LDA predicts that orthorhombic CrB (remark: doubtful: it includes the strain energy of another functional's geometry) has a formation enthalpy of -0.57 eV/atom. In experiments on it, the formation enthalpy is -78.9 kJ/mol (orthorhombic, 298 K).
r²SCAN+rVV10 predicts that tetragonal Sr$_{2}$Cr$_{3}$As$_{2}$O$_{2}$ in I$\bar{4}$m2, #119 has a volume per atom of 16.6 Å^3/atom.
r²SCAN gives Cu2InBTe4 in I-4 a volume per atom of 25.9 Å^3/atom.
HSE12 gives tetragonal LaAuCdGe$_{2}$ in I$\bar{4}$m2, #119 a computed E$_{g}$ of 0.00 eV.
r²SCAN gives tetragonal SrPtGe$_{3}$ in I4mm, #107 (+1.2% axial strain in the [001] direction) (remark: without LO-TO splitting) a top zone-centre optical mode of 226 cm⁻¹.
AM05 gives hexagonal Sc$_{3}$RuGa$_{2}$Al$_{3}$ in P$\bar{6}$2m, #189 a volume per atom of 17.3 Å^3/atom.
PET-OMat-S (machine-learned potential) predicts that rhombohedral Ti$_{3}$In$_{2}$ in R$\bar{3}$m, #166 (remark: without LO-TO splitting) has a top zone-centre optical mode of 230 cm⁻¹.
r²SCAN gives monoclinic C$_{4}$SiGe$_{5}$ in Cm, #8 a volume per atom of 13.5 Å^3/atom.
r²SCAN+SOC predicts that tetragonal Cu$_{2}$HgPbS$_{4}$ in I$\bar{4}$2m, #121 (at 3 GPa) has a volume per atom of 21.2 Å^3/atom.
PET-OMat-S (machine-learned potential) predicts that orthorhombic Ca$_{2}$PdPtGa$_{4}$Sn$_{2}$ in Amm2, #38 has a transverse sound velocity v$_{t}$ of the polycrystalline aggregate of 1.820 km s⁻¹ and a Debye temperature derived from elastic moduli of 217.4 K.
r²SCAN predicts that ordered PbSnTe0.5S0.5Se in Pm, #6 has a formation enthalpy of -0.49 eV/atom.
HSE06 predicts that MgCdZnO3 in P-3m1 has a computed E$_{g}$ of 2.68 eV.